First-principles data

| compound | symmetry | case | functional | remark | result |
|---|---|---|---|---|---|
| bare Au(111) | - | ordered monolayer of the alkyne C12H5F17 (R-C≡CH → RCC* + ½ H2, R = 1H,1H,2H,2H-perfluorodecyl), 2.29 molecules per nm², 1 per cell | BEEF-vdW on rev-vdW-DF2 geometries | this kind of calculation missed its lab check; such changes were mostly too negative; without the herringbone reconstruction | WF shift vs. uncoated substrate -0.51 eV |
| adsorbed AlHCl2 → adsorbed AlCl2 + adsorbed H on η2-CuAl(001) with Al/Cu termination, lattice axes labelled so that b < c < a | - | - | rev-vdW-DF2 | this method puts whole depositions too far uphill | reaction energy for separately adsorbed reactants and products 0.26 eV |
| a-InGaZnO (In:Ga:Zn = 2:1:1) | - | In atom (bonded to 6 O; to 5 O without the defect; 3.97 Å from the defect) at an O vacancy (charge 0; the missing O was bonded to 2 In, 1 Ga and 1 Zn; nearest metals Ga at 2.2 Å, Zn at 2.2 Å, In at 2.3 Å, In at 2.6 Å and In at 3.0 Å) | r2SCAN | not checked against measurements; a learned potential made the glass; includes a lasting rearrangement of the glass; with the core hole its sign may differ | In 1s XPS binding energy shift (initial-state approximation) referenced to the mean of all In sites in the defect-free film 0.18 eV; change in the atom's initial-state In 1s binding energy on introducing the defect 0.12 eV |
| tungsten carbide (WC) | P-6m2 | P at a vacancy trap on the C sublattice, P next to 6 W and 8 C | RPBE on rescaled r2SCAN geometries | not checked against measurements; the small cell strains the interstitial, raising its energy | Eb of interstitial P to the vacancy (no ZPE, Eb > 0 for attraction) 6.98 eV; P–vacancy binding energy (relative to interstitial P, positive for attraction, with r2SCAN ZPE correction) 6.97 eV |
| organosilicate glass (SiCOH) with 25% of its bridges as Si-CH2-Si (Si32C16O48H32 model) | - | reaction Si-C + H2S → Si-SH + H-C of one molecule with one Si-C bond, at one 1.86 Å bond picked as typical, with the attacked Si bonded to 2 O and 2 C, and the leaving C to 2 H and 2 Si at angles of 107°, 110° and 115° to the bond | rev-vdW-DF2 on r2SCAN+rVV10 geometries | barely checked against measurements; the glass is a bond-switching model; probably about 0.2 eV too low, to judge by coupled cluster on molecules | transition-state energy relative to the gas-phase molecule and pristine glass 2.59 eV; reaction barrier measured from the molecule's most stable state beside the bond 3.05 eV |
| sapphire (Al2O3) | - | vacancy-C pair (V_O–C_O), net spin 1 μB at charge +1 and 0 μB at charge 0, in a metastable form at charge +1 | HISS | - | configuration-coordinate difference ΔQ between the q = +1 and q = 0 equilibrium geometries 1.53 amu^½ Å; peak atomic displacement for the +1/0 charge-state pair 0.15 Å |
| undoped tetragonal HfO2 (P42/nmc) with charge-uncompensated vacancies on 3.12% of O sites | - | clamped to the polar phase's (001) plane at -2% biaxial strain, in its own lowest orientation, Hf32O62 cell | HSE06 on r2SCAN+rVV10 geometries | not checked against measurements | HOMO energy relative to the polar Pca2_1 film, anion-aligned 0.36 eV; conduction band minimum relative to that of the polar Pca21 film (aligned at the anions) 0.28 eV |
| amorphous In2O3 | - | O atom (bonded to 3 In at 2.09 to 2.21 Å), defect-free, quenched sample 5 | r2SCAN with semicore states | such values missed their lab check; a learned potential made the glass | ¹⁷O quadrupole coupling constant (C_Q) 3.50 MHz |
| SnO2 glass | - | one triplet O2 molecule, at one cell's bottleneck, in a ring of 5 Sn and 5 O atoms, centred 1.66 Å from the nearest atom of the undisturbed glass, closest contact O to O 2.20 Å | rev-vdW-DF2 on r2SCAN+rVV10 geometries | not checked against measurements; a learned potential made the glass; bonds of the glass change; the search can miss sites where the gas takes an electron or reacts; one of the path's saddles is unconfirmed, so the barrier may be too low | activation energy for permeation, from the gas phase to the top of the easiest path through the glass 3.74 eV; migration energy Em (deepest site to the peak of the lowest-barrier path across the glass) 3.73 eV |
| Si-terminated bare CoSi2(111) surface (outermost trilayer Si-Co-Si) | - | surface Si atom (bonded to 2 Co, and to 2 O of the adsorbate; 1.1 Å above the adsorbate-free surface's top heavy atom) beside reacted RuO4 (split into O3Ru (on Co and Si) and O (on Co and Si)), coverage 0.91 per nm² | PBEsol ΔSCF on r2SCAN+rVV10 geometries | its lab check passed, but had no case like this; other products may be lower | EB(Si 2p3/2) (EF = 0, calibrated to one experimental line) 100.06 eV; silicon 2p3/2 core-electron binding energy shift (ΔCEBE) from the same level in the substrate 0.48 eV |
| monoclinic Ga2O3 | - | Mg-Cl pair (Mg_Ga–Cl_O), in its lowest form at each charge | HSE06 | not checked against measurements | relaxation volume (charge state +1, electron reservoir at the VBM) 13.5 Å³; relaxation volume for q = +1, EF at the CBM 20.9 Å³ |
| BAs | F-43m | under a constant hydrostatic pressure of 8 GPa, in tension along [111], other stresses relaxed, stress and strain counted from the hydrostatic state | r2SCAN | - | B-As bond length (most elongated bond of this type) under a tensile strain of 0% 2.037 Å; B-As bond length (most elongated bond of this type) under a tensile strain of 1% 2.052 Å; B-As bond length (most elongated bond of this type) under a tensile strain of 2.5% 2.075 Å; B-As bond length (most elongated bond of this type) under a tensile strain of 5% 2.117 Å; B-As bond length (most elongated bond of this type) under a tensile strain of 7.5% 2.164 Å; B-As bond length (most elongated bond of this type) under a tensile strain of 10% 2.217 Å |
| TaN | P-6m2 | Cd migration by the vacancy mechanism, on N's site, paired with a vacancy of N | r2SCAN | not checked against measurements; may not be converged with the cell's size; a structure wasn't relaxed in its final electronic state; the host rearranges differently round the pair and the lone vacancy | impurity–vacancy binding energy (positive if attractive) 0.90 eV |
| Al2O3 on (0001) 4H-SiC | - | Al atom (bonded to 4 O at 1.71 to 1.78 Å; 3.0 Å from the defect's centre; 5.8 Å into the amorphous Al2O3 from the interface at the Si face (0001) of 4H-SiC) at an O vacancy (charge +2; 2.9 Å into the amorphous Al2O3 from the interface at the Si face (0001) of 4H-SiC) in a stack | HSE06 | one small model of the interface; includes a wider rearrangement of the stack; atoms move off their sites | IAO partial charge on Al in the ground state 1.33 e |
| molybdenum sulfide (MoS2) | - | Mo knock-on, 2H polytype, bonded to 6 S, 150-atom cell at 0 K, at r2SCAN+rVV10's lattice, kicked about 3° off [-1010], 38° from pointing at a bonded neighbour, on a line that passes 1.5 Å from the S atom 1.9 Å ahead | r2SCAN molecular dynamics | not checked against measurements; may depend on what counts as a vacant site | displacement threshold energy Ed for creating a Frenkel pair of any atom 49.1 eV |
| diffusion of the pair of substitutional Sn and a vacancy on Cu sites along the (112)[1-10] symmetric tilt grain boundary in θ-CuAl2 | - | - | RPBE | not checked against measurements; the defect's lowest form includes an antisite, and might come apart; a path might leave an antisite behind; a lower path may exist | diffusion barrier along [1-10] 1.90 eV; diffusion barrier along [11-1] 1.90 eV; minimum migration barrier over directions, relative to the bulk value 0.73 eV; migration barrier in the easiest direction minus the bulk's, plus the segregation energy 0.13 eV |
| CuAu-type InGaAs2 | - | Fe-for-Ga substitution, net spin 5 μB at charge 0 and 4 μB at charge -1 | DD-r2SCAN | - | (-/0) acceptor level above the valence band 0.45 eV; (-/0) acceptor level below the conduction band 0.20 eV |
| Ir(111), with a quarter layer of O in fcc hollows (2×2) | - | O atom (bonded to C and Ti) of intact adsorbed Ti(OMe)4, coverage 0.98 per nm² | RPBE ΔSCF on r2SCAN+rVV10 geometries | not checked against measurements; a bond of the surface opens | core-level O 1s binding-energy shift (relative to O bonded to C and Ti in gaseous Ti(OMe)4, after adding the adsorbate-free surface's work function) -0.02 eV |
| gallium aluminum phosphide (Ga3AlP4) | P-43m | I-for-P substitution, an ordered alloy, with the pure elements as reservoirs | rev-vdW-DF2 with HSE06 band edges | not converged with the cell's size; not checked against measurements | defect formation enthalpy with the Fermi energy at midgap 2.35 eV; q minimizing the formation energy E_f(q) at EF = Eg/2 above the VBM 2 e |
| reaction cyclo[C(CH3)(NCH3)N(CH3)SiH2]* → SiH2C(CH3)(NCH3)2* on Ni/Si-terminated NiSi(010) (axes b < a < c) | - | - | harmonic transition-state theory on r2SCAN+rVV10//rev-vdW-DF2 | the same calculation in rev-vdW-DF2 missed its lab check on barriers; the barrier may be far too high, as the path may not begin at the reactant's lowest pose; only an estimate, as no saddle converged | 300 °C reverse rate constant, log10(k/s⁻¹) 4.4 |
| Ta4N3 | I4/mmm | Ag migration by the interstitial mechanism, vacancy-ordered rock-salt structure | RPBE on r2SCAN geometries | not checked against measurements | migration energy in the (001) plane 3.95 eV; upper limit on the migration energy for diffusion in all three dimensions 4.35 eV; formation energy of the highest transition state for Ag migration, referenced to bulk Ag 10.59 eV |
| ZnSnO3 glass | - | reaction Sn-O + HF → Sn-F + H-O of one molecule with one Sn-O bond, mean over 3 typical bonds | PBE0-D3(BJ) on r2SCAN+rVV10 geometries | the same calculation in r2SCAN+rVV10 missed its lab check on reaction energies; a learned potential made the glass; the search is unsure in glasses with a metal; many such bonds gave no path; at some sites the attacked bond doesn't fully break; at some sites it includes a lasting rearrangement of the glass | reaction energy ΔE referenced to the isolated molecule and the bare glass, negative if favorable -0.11 eV |
| Ba-doped polar orthorhombic Hf0.75Zr0.25O2 (Pca2₁) with Ba on 3.12% of cation sites and charge-compensating vacancies on 1.56% of O sites | - | stress-free, one quasi-random Hf23Zr8BaO63 cell, uniform polarization reversal with the polar and spacer layers swapping roles | r2SCAN+rVV10 | another path to the same state is lower | transition-state cell volume normalised by the number of cation sites 35.70 Å³; calculated bandgap (at the transition state) 4.35 eV |
| V_O near the interfaces of a Hf0.5Zr0.5O2/SiO2 bilayer on Si(001) | - | 2.7 Å into the amorphous SiO2 from interface 2, the first interface of SiO2 with Hf0.5Zr0.5O2, at a site bonded to 2 Si, Fermi level at the VBM of Si, against O2 molecules | HISS | one site in one model; not converged with the cell's size; not checked against measurements | formation energy (q = +2) 5.40 eV |